Computed values

crystal; symmetry; system; functional; remark; overall reaction energy per atom removed [eV]
MgO bulk phase; Fm-3m; etch reaction MgO(s) + 2 HCl(g) + PEt3(g) → MgCl2(PEt3)(g) + H2O(g); r2SCAN+rVV10; -; 0.21
Sc2O3 bulk phase; Ia-3; etch reaction 1/2 Sc2O3(s) + 3 Hhfac(g) → Sc(hfac)3(g) + 1.5 H2O(g); HSE06-D3(BJ)//r2SCAN+rVV10; "only r2SCAN+rVV10 has a lab check's verdict; the last uptake includes an O atom's return to its site"; -0.29
SnF4(001) surface; -; reaction Sn* + 4 F* + 4 SiH4(g) → Sn vacancy + SnH4(g) + 4 SiH3F(g) at a top Sn atom (originally bonded to 6 F), 1.65 nm² slab cell; ωB97M-V//r2SCAN+rVV10; r2SCAN+rVV10 missed its lab check on which materials etch; 0.97
bulk NiF2; P42/mnm; etch reaction NiF2(s) + HNMe2(g) → NiF(NMe2)(g) + HF(g); ωB97M-V//r2SCAN+rVV10; only r2SCAN+rVV10 has a lab check's verdict; 3.85
bare hexagonal La2O3(0001); -; reaction La* + 3 Hacnac(g) → La vacancy holding 3 H + La(acnac)3(g) (acnac = 4-iminopent-2-en-2-olate) at a top La atom (originally bonded to 6 O), 1.20 nm² cell; r2SCAN+rVV10; this method missed its lab check on which materials etch; -0.65
BaF2(111) surface; -; reaction Ba* + 2 F* + 2 Al(CH3)3(g) → Ba vacancy + Ba(CH3)2(g) + 2 AlF(CH3)2(g) at a top Ba atom (originally bonded to 7 F), 1.48 nm² slab cell; HSE06-D3(BJ)//r2SCAN+rVV10; r2SCAN+rVV10 missed its lab check on which materials etch; 7.37
rutile SnO2(110) fluorinated to a coverage of 9.3 F atoms/nm²; -; reaction Sn* + 4 F* + CF3COOH(g) → Sn vacancy + SnF3(CF3COO)(g) + HF(g) at a top Sn atom (originally bonded to 5 O and 1 F), 1.29 nm² slab cell; r2SCAN+rVV10; "this method missed its lab check on which materials etch; sensitive to the slab's thickness"; 5.87
InF3 bulk phase; R-3c; etch reaction InF3(s) + 3 H2O(g) → In(OH)3(g) + 3 HF(g); r2SCAN+rVV10; -; 4.56
amorphous HfOF2 (a-HfOF2); -; reaction Hf* + 4 F* + 4 HBr(g) → Hf vacancy + HfBr4(g) + 4 HF(g) at a top Hf atom (originally bonded to 6 F), 1.39 nm² slab cell; rev-vdW-DF2//r2SCAN+rVV10; "r2SCAN+rVV10 missed its lab check on which materials etch; one site of one small amorphous model"; 3.13
ZnF2(101) surface; -; reaction Zn* + 2 F* + Hacac(g) → Zn vacancy + ZnF(acac)(g) + HF(g) at a top Zn atom (originally bonded to 5 F), 1.32 nm² slab cell; HSE06-D3(BJ)//r2SCAN+rVV10; r2SCAN+rVV10 missed its lab check on which materials etch; 2.93
FeF3 bulk phase; R-3c; etch reaction FeF3(s) + HBr(g) → FeF2Br(g) + HF(g); RPBE//r2SCAN+rVV10; only r2SCAN+rVV10 has a lab check's verdict; 0.80
fluorinated bixbyite In2O3(111) with 3.4 F/nm²; -; reaction In* + 3 F* + Hdmae(g) → In vacancy + InF2(dmae)(g) + HF(g) (dmae = 2-dimethylaminoethoxide) at a top In atom (originally bonded to 3 O and 3 F), 1.78 nm² slab cell; ωB97M-V//r2SCAN+rVV10; r2SCAN+rVV10 missed its lab check on which materials etch; 5.79
(01-12) surface of GaF3 with one extra GaF3 unit; -; reaction Ga* + 3 F* + PMe3(g) → GaF3(PMe3)(g) at the added Ga atom (originally bonded to 6 F), 2.01 nm² slab cell; ωB97M-V//r2SCAN+rVV10; not checked against measurements; 1.11
Al2O3 bulk phase; R-3c; etch reaction 1/2 Al2O3(s) + 3 CH3SH(g) → Al(SCH3)3(g) + 1.5 H2O(g); RPBE//r2SCAN+rVV10; only r2SCAN+rVV10 has a lab check's verdict; 2.07
LiF bulk phase; Fm-3m; etch reaction LiF(s) + CH3SH(g) → Li(SCH3)(g) + HF(g); RPBE//r2SCAN+rVV10; only r2SCAN+rVV10 has a lab check's verdict; 3.14
amorphous HfF4 (a-HfF4); -; reaction Hf* + 4 F* + 4 CH3OH(g) → Hf vacancy + Hf(OCH3)4(g) + 4 HF(g) at a top Hf atom (originally bonded to 6 F), 1.39 nm² slab cell; ωB97M-V//r2SCAN+rVV10; "r2SCAN+rVV10 missed its lab check on which materials etch; one site of one small amorphous model"; 4.83